{"compound": "Au7 Pd2", "space_group": "P3̄1m", "method": "PBEsol", "average DOS within approximately ±0.4 eV of the Fermi level [states/eV per atom]": 0.363}
{"compound": "B3 C5 U4", "space_group": "Pmm2", "method": "SCAN", "average DOS within approximately ±0.4 eV of the Fermi level [states/eV per atom]": 1.121}
{"compound": "D019 Ni₃In", "method": "AM05", "average DOS within approximately ±0.4 eV of the Fermi level [states/eV per atom]": 1.226, "spin polarization near the Fermi level [%]": -18.88, "maximum local spin moment [μ_B]": 0.167}
{"compound": "CuPt-type PdAg", "system": "neutral Ag-on-Pd antisite (Ag_Pd), 32-atom cell", "method": "r2SCAN", "average DOS within approximately ±0.4 eV of the Fermi level [states/eV per atom]": 0.417}
{"compound": "Al2 Hf1 Nb2", "space_group": "P4/mbm", "system": "Hg-on-Al substitution (Hg_Al), 1 in 12", "method": "HSE06", "average DOS within approximately ±0.4 eV of the Fermi level [states/eV per atom]": 0.525}
{"compound": "Ta2NbTe4", "space_group": "Pm", "method": "OFR2", "average DOS within approximately ±0.4 eV of the Fermi level [states/eV per atom]": 0.427}
{"compound": "Pt3 Ti5", "space_group": "P4̄m2", "system": "Au-on-Pt substitution (Au_Pt) (12-fold site), 1 in 12", "method": "r2SCAN+rVV10", "average DOS within approximately ±0.4 eV of the Fermi level [states/eV per atom]": 0.787}
{"compound": "Nb5W2", "space_group": "I4/mmm", "system": "neutral Nb vacancy (site 2 of 3), 35-atom cell", "method": "HSE06", "average DOS within approximately ±0.4 eV of the Fermi level [states/eV per atom]": 0.871}
{"compound": "Ag1 Pd12 Y3", "space_group": "P4/mmm", "system": "neutral Ag-on-Y antisite (Ag_Y) (site 2 of 2), 32-atom cell", "method": "PBEsol", "average DOS within approximately ±0.4 eV of the Fermi level [states/eV per atom]": 0.763}
{"compound": "MgScAu", "space_group": "P-62m", "system": "Zn substituting for Au (next to 3 Mg and 6 Sc), 1 in 9", "method": "HISS", "average DOS within approximately ±0.4 eV of the Fermi level [states/eV per atom]": 0.608}
{"compound": "Au5Sn", "space_group": "R32", "system": "Pt substituting for Sn, 25% Pt", "method": "WC", "remark": "doubtful", "average DOS within approximately ±0.4 eV of the Fermi level [states/eV per atom]": 0.365}
{"compound": "As1 Nb2 Ti1", "space_group": "P1", "system": "neutral Nb-on-As antisite (Nb_As), 32-atom cell", "method": "HSE06", "average DOS within approximately ±0.4 eV of the Fermi level [states/eV per atom]": 0.596}